First-principles data

surface-hydroxylated m-ZrO<sub>2</sub>(-111) (4.5 OH_br/nm²), surface Zr atom (bonded to 6 O, and to F of the adsorbate; 1.2 Å below the adsorbate-free surface's top heavy atom) beside reacted CF2 (split into CHFO (with OH from the slab, on Zr) and F (on Zr)), surface coverage 0.75 nm⁻²; HSE06 ΔSCF on r2SCAN+rVV10 geometries (remark: its lab check passed, but had no case like this; other products may be lower; less sure for a transition metal in a compound); Zr 3d5/2 binding energy shift relative to the substrate peak: 0.29 eV
a-InGaZnO (In:Ga:Zn = 1:1:4), Zn atom (bonded to 4 O at 1.93 to 2.13 Å), sample 6, generated by quenching, no defect introduced; r2SCAN with semicore states (remark: such values missed their lab check; a learned potential made the glass); ⁶⁷Zn quadrupole coupling constant (C_Q): 30.4 MHz
4H-SiC, B-for-C substitution neighboring the F interstitial (B<sub>C</sub>–F<sub>i</sub>), 4H, k site of the C sublattice, charge state -1 with S = 1/2, near-Cs symmetry; r2SCAN on HSE06 geometries (remark: this charge is never the stable one); sum of B atomic spin populations: 0.41 electrons; sum of C atomic spin populations: 0.24 electrons; sum of F atomic spin populations: 0.10 electrons; sum of Si atomic spin populations: 0.25 electrons
Si-O bond cleavage in Si(OH)<sub>2</sub>-O of ring Si(OH)<sub>2</sub>O(SiH<sub>2</sub>O)<sub>3</sub> by H<sub>2</sub>PO<sub>4</sub>⁻ in water (SiO<sub>2</sub> cluster model), 3 additional explicit H₂O, etchant at 1 mol L⁻¹, alternative pathway (associative) rather than the lowest found; ωB97M-V/SMD//B3LYP-D4 (remark: this method missed its lab check); largest free energy barrier at 25 °C measured from the reactants or any preceding minimum: 74.5 kJ/mol
interstitial hydrogen in amorphous indium silicon oxide (In:Si = 5:1), model 6 (155 atoms/cell); DD-PBE0 + transition-state theory with r2SCAN prefactors (remark: a learned potential made the glass; the activation energy is too high, to judge by measurements on In-Ga-Zn oxides); Arrhenius activation energy of the defect diffusivity (q = +1, 100–400 °C): 1.56 eV; log10 of the frequency factor D<sub>0</sub> for diffusion in cm²/s, charge +1, 100–400 °C: -1.6
NHNH adsorbed on the Ir(100) surface; detailed balance with unit sticking on r2SCAN+rVV10//rev-vdW-DF2 (remark: the same calculation in rev-vdW-DF2 missed its lab check on binding energies); log10(k<sub>d</sub>/s⁻¹) for desorption at 200 °C: -19.6; log10(k<sub>d</sub>/s⁻¹) for desorption at 300 °C: -13.0; log10(k<sub>d</sub>/s⁻¹) for desorption at 400 °C: -8.5
W(110) + 7.1 S/nm² (adsorbed on the bare surface), removal of one surface atom as W(g), A = 0.85 nm² per surface cell; rev-vdW-DF2//r2SCAN+rVV10 (remark: not checked against measurements; an upper bound); energy required for removal at the least strongly held site found, any ligands being taken from the surface: 9.49 eV
e⁻ + MoO<sub>2</sub>Cl<sub>2</sub>(OC4H8) → [MoO<sub>2</sub>Cl(OC4H8)]⁺ + Cl⁻ + e⁻ in the gas phase, thf: tetrahydrofuran; ωB97M-V//ωB97X-D3(BJ) (remark: not checked against measurements); E<sub>th</sub> (thermochemical, 0 K): 6.78 eV
polar Pca2₁ phase of Hf<sub>0.5</sub>Zr<sub>0.5</sub>O<sub>2</sub> with 6.25 cat.% Lu and compensating vacancies on 1.56% of O sites, (111) thin film, +2% epitaxial strain, one Hf<sub>15</sub>Zr<sub>15</sub>Lu<sub>2</sub>O<sub>63</sub> SQS supercell, lowest unconstrained path found for ferroelectric switching of 32 f.u.; DFT (PBEsol) (remark: not checked against measurements); transition-state energy for polarization switching, relative to the initial polar state: 21.0 meV per formula unit
Ge(111), with one H on each top Ge atom, etch step (*Ge)GeH2(OH) + HF(g) + H2O(g) → *GeH + GeH2F(OH)(g) + H2O(g) (HF breaking the last Ge-Ge back bond, with H2O as the proton's relay), 1.25 nm² cell; transition-state theory on rev-vdW-DF2//r2SCAN+rVV10 (remark: r2SCAN+rVV10 missed its lab check on barriers); log₁₀[k(25 °C)/s⁻¹] for reaction from the adsorbed complex: -12.6; log₁₀[k(250 °C)/s⁻¹] for reaction from the adsorbed complex: -2.2; log₁₀[k(600 °C)/s⁻¹] for reaction from the adsorbed complex: 3.3
alpha-quartz GeO2 in P3121, F on O's site next to a vacancy of O, charge -1; r2SCAN meta-GGA (remark: the vacancy's electrons may be shared out unevenly); average partial charge from Bader analysis of 4 oxygen atoms 4.2 Å away from the defect center: -1.26 e
reaction 1/2 [RhCl(PF3)2]2(g) + 1/3 AlH3(N(CH3)3)(g) → Rh(s) + 1/3 AlCl3(g) + 1/3 N(CH3)3(g) + 2 PF3(g) + 1/2 H2(g); ωB97M-V with measured sublimation enthalpies (remark: this method missed its lab check); heat of reaction at 298 K (ΔH): -0.36 eV